Computed values

- short-circuited Al(111)/wurtzite Al0.67Sc0.33N(0001)/Al(111) capacitor, 8 cation planes thick, ordered alloy with zigzag chains of the rarer cation, fcc Al strained to fit the film, abrupt single-domain model, with 1/3 F added for each outermost cation at its top interface, at the top electrode: LDA on r2SCAN+rVV10 geometries (remark: the same calculation in r2SCAN+rVV10 missed its lab check; an electrode reconstructed; includes any change in the interface's bonding) change in electron Schottky barrier height on polarization reversal (P away from minus toward the electrode) 0.90 eV
- zero-bias MIM junction of FE Hf0.5Zr0.5O2(001) (Pca2_1) with Mo(110) on both sides, 8 cation planes thick, ordered alloy, bcc Mo strained to fit the film, abrupt single-domain model, polarization counted from cubic fluorite, with Ta in place of all the outermost cations and 1/2 O added for each outermost cation at its top interface, at the bottom electrode: PBEsol with a finer k-mesh on r2SCAN+rVV10 geometries (remark: the same calculation in r2SCAN+rVV10 missed its lab check; includes any change in the interface's bonding) change in electron Schottky barrier height on polarization reversal (P away from minus toward the electrode) 0.16 eV
- (001)-oriented polar orthorhombic ZrO2 (space group Pca2_1) between short-circuited carbon-terminated TaC(111) electrodes, 8 cation planes thick, rock-salt TaC strained to fit the film, abrupt single-domain model, polarization counted from cubic fluorite: PBEsol on r2SCAN+rVV10 geometries (remark: the same calculation in r2SCAN+rVV10 missed its lab check; an electrode reconstructed; includes any change in the interface's bonding) change in electron Schottky barrier height on polarization reversal (P away from minus toward the electrode) -0.03 eV
- short-circuited SrRuO3/BaTiO3/SrRuO3 (001) capacitor with a tetragonal P4mm film and SrO-terminated electrodes, 17 cation planes thick, ending in TiO2, at -2.2% biaxial strain, cubic perovskite SrRuO3 strained to fit the film, abrupt single-domain model: RPBE on r2SCAN+rVV10 geometries (remark: the same calculation in r2SCAN+rVV10 missed its lab check; sensitive to spin; a band edge is near the Fermi level in r2SCAN+rVV10, so carriers may spill into the film; includes any change in the interface's bonding) change in electron Schottky barrier height on polarization reversal (P away from minus toward the electrode) 1.17 eV